amorphous form of InGaZnO4, O atom (bonded to 1 Ga and 3 Zn; 2.74 Å from the defect) at an O vacancy holding one H (charge +1; as H on metal; the missing O was bonded to 2 In and 2 Zn; nearest metals Zn at 1.9 Å, In at 2.0 Å, In at 2.4 Å, Zn at 2.5 Å and Zn at 3.8 Å) by DFT (r2SCAN) (remark: such values missed their lab check; a learned potential made the glass; the sign means little, as η is near 1) -> oxygen-17 quadrupolar coupling C_Q 3.63 MHz, η (EFG) 0.96